DFT results

[r2SCAN+rVV10] TiSn3S8 (space group P3m1), neutral S vacancy (site 1 of 8), 48-atom cell: net spin magnetization integrated over the cell = 2 μB, highest spin moment of any atom = 0.542 μB
[mBJ] Mg1 O2 (space group No. 205), Ag dopant on a Mg site (Ag(Mg)), substitution level 1/16: net spin magnetization integrated over the cell = 1 μB, highest spin moment of any atom = 0.469 μB
[r²SCAN] TiVO3 (space group R3c), Mg substituting for V, 1 in 8: net spin magnetization integrated over the cell = 3.001 μB, highest spin moment of any atom = 2.159 μB
[r2SCAN+D3(BJ)-ATM] D022 VPd3 (space group No. 139), Nb dopant on a vanadium site (Nb(V)), substitution level 1/8 (remark: doubtful): net spin magnetization integrated over the cell = 9.367 μB
[PBEsol+SOC] ScZnCrO4 (space group Imma), neutral Sc vacancy, 28-atom cell (remark: doubtful): net spin magnetization integrated over the cell = 0.053 μB, highest spin moment of any atom = 2.104 μB, maximum absolute m_orb over all atomic sites = 0.027 μB
[BEEF-vdW] ordered Ba0.5Ca0.5HfO3 (space group No. 44), N dopant on an O site (N(O)) (site 2 of 3), substitution level 1/18: net spin magnetization integrated over the cell = 0.999 μB, highest spin moment of any atom = 0.523 μB
[r2SCAN+D3(BJ)] Cs3 F7 Ge1 (space group No. 127), Ga dopant on a Ge site (Ga(Ge)), substitution level 1/4: net spin magnetization integrated over the cell = 0.995 μB, highest spin moment of any atom = 0.212 μB
[PBEsol+SOC] Cd1 In2 O4 (space group No. 141), Gd dopant on an In site (Gd(In)), substitution level 1/8: net spin magnetization integrated over the cell = 6.954 μB, highest spin moment of any atom = 6.719 μB, maximum absolute m_orb over all atomic sites = 0.020 μB
[GGA-PBEsol] Al1 Ga5 N6 (space group No. 21), neutral Ga vacancy (V(Ga)) (site 2 of 3), supercell of 24 atoms (remark: doubtful: the moment doesn't fit the electron count, so bands are partly filled on this k-mesh): net spin magnetization integrated over the cell = 0.542 μB, highest spin moment of any atom = 0.124 μB
[GGA-PBEsol] Ga1 Mg2 Mn1 N4 (space group No. 31), neutral Ga antisite on the Mn site (Ga(Mn)), supercell of 32 atoms: net spin magnetization integrated over the cell = 4 μB, highest spin moment of any atom = 1.270 μB
[r2SCAN+D3(BJ)] Ga3 S1 Se2 (space group No. 156), P dopant on a Se site (P(Se)) (site 4 of 4), substitution level 1/12 (remark: doubtful): net spin magnetization integrated over the cell = 0.125 μB, highest spin moment of any atom = 0.039 μB
[r2SCAN+D3(BJ)] 8H-ZnS, Ir dopant on a Zn site (Ir(Zn)) (site 4 of 4), substitution level 1/24: net spin magnetization integrated over the cell = 3 μB, highest spin moment of any atom = 1.523 μB